Calculated properties

We ran LAK on r2SCAN geometries on a Zn atom (bonded to 5 O at 1.91 to 2.41 Å) in amorphous InGaZnO4 quenched at 3 K/ps (defect-free, quenched sample 8) (remark: such values missed their lab check; a learned potential made the glass) and found that its electric quadrupole interaction constant C_Q(⁶⁷Zn) is 26.3 MHz.
When a Zn atom (bonded to 5 O; 3.51 Å from the defect) at interstitial H (charge -1; as H on metal; nearest metals In at 1.8 Å, Zn at 1.9 Å, Ga at 2.7 Å, In at 2.9 Å and In at 3.3 Å) in amorphous In-Ga-Zn oxide (In:Ga:Zn = 3:1:1) is calculated with r²SCAN (remark: such values missed their lab check; a learned potential made the glass; usually not the lowest form at this charge), the electric quadrupole interaction constant C_Q(⁶⁷Zn) is 19.5 MHz and the EFG asymmetry parameter η is 0.51.
When a Zn atom (bonded to 5 O; 2.40 Å from the defect) at an O vacancy holding one H (charge -1; as H on metal; the missing O was bonded to 3 Ga; nearest metals Ga at 1.8 Å, Ga at 2.0 Å, Ga at 2.3 Å, In at 2.8 Å and Ga at 2.9 Å) in In-Ga-Zn oxide (amorphous, 1:4:1 metal atomic ratio) is calculated with LAK on r2SCAN geometries (remark: such values missed their lab check; a learned potential made the glass; metals trap two of the electrons, and in HSE06 such forms are almost never as stable as charge +1; includes a lasting rearrangement of the glass), the electric quadrupole interaction constant C_Q(⁶⁷Zn) is 14.6 MHz.
We ran HSE06 on r2SCAN geometries on a Zn atom (bonded to 3 O; to 4 O without the defect; 1.63 Å from the defect) at an O vacancy holding one H (charge -1; as H on metal; the missing O was bonded to 4 Zn; nearest metals Zn at 1.4 Å, Zn at 1.6 Å, Zn at 1.8 Å, Zn at 2.2 Å and Zn at 3.6 Å) in a-Ga-Zn-O (cation ratio Ga:Zn = 1:5) (remark: such values missed their lab check; a learned potential made the glass; metals trap two of the electrons, and in HSE06 such forms are almost never as stable as charge +1) and found that its electric quadrupole interaction constant C_Q(⁶⁷Zn) is -11.2 MHz.
When a Zn atom (bonded to 4 O; 3.03 Å from the defect) at an O vacancy (charge +2; the missing O was bonded to 1 In, 1 Ga and 2 Zn; nearest metals Ga at 1.9 Å, In at 2.4 Å, Zn at 2.4 Å, Zn at 2.9 Å and Zn at 3.0 Å) in In-Ga-Zn oxide (amorphous, 3:1:2 metal atomic ratio) is calculated with r²SCAN (remark: such values missed their lab check; a learned potential made the glass; includes a lasting rearrangement of the glass), the electric quadrupole interaction constant C_Q(⁶⁷Zn) is 24.6 MHz and the EFG asymmetry parameter η is 0.41.
We ran r²SCAN on a Zn atom (bonded to 4 O; 3.69 Å from the defect) at an O vacancy holding one H (charge -1; as H on metal; the missing O was bonded to 1 In, 1 Ga and 1 Zn; nearest metals In at 2.0 Å, Zn at 2.1 Å, Ga at 2.6 Å, Ga at 3.2 Å and Zn at 3.5 Å) in In-Ga-Zn oxide (amorphous, 1:2:1 metal atomic ratio) (remark: such values missed their lab check; a learned potential made the glass; metals trap two of the electrons, and in HSE06 such forms are almost never as stable as charge +1; includes a lasting rearrangement of the glass) and found that its electric quadrupole interaction constant C_Q(⁶⁷Zn) is -17.3 MHz and its EFG asymmetry parameter η is 0.55.
When a Zn atom (bonded to 4 O at 1.96 to 1.98 Å) in amorphous In-Ga-Zn oxide (In:Ga:Zn = 2:1:3) (defect-free, quenched sample 1) is calculated with HSE06 on r2SCAN geometries (remark: such values missed their lab check; a learned potential made the glass), the electric quadrupole interaction constant C_Q(⁶⁷Zn) is 33.5 MHz.
We ran r²SCAN on a Zn atom (bonded to 5 O; to 6 O without the defect; 2.47 Å from the defect) at interstitial H (charge +1; as a hydroxyl; nearest metals Ga at 2.4 Å, In at 2.4 Å, Zn at 2.5 Å, Ga at 2.6 Å and Ga at 2.9 Å) in In-Ga-Zn oxide (amorphous, 2:3:1 metal atomic ratio) (remark: such values missed their lab check; a learned potential made the glass) and found that its electric quadrupole interaction constant C_Q(⁶⁷Zn) is -18.7 MHz and its EFG asymmetry parameter η is 0.85.